Computed values

Calculations on Al on Ga's site next to a vacancy of Ga in wurtzite GaN in P63mc (charge -2, spin 1/2, about C1 symmetry, nucleus: Ga with 4 N at 1.92 to 1.95 Å, 1.93 Å from the atom with the most spin) with HSE06 hybrid DFT (remark: the isotropic part lacks core polarization) yield a principal ⁶⁹Ga hyperfine value (smallest in size) of -90.6 MHz, a principal ⁶⁹Ga hyperfine value (middle in size) of -98.5 MHz and a principal ⁶⁹Ga hyperfine value (largest in size) of -102 MHz.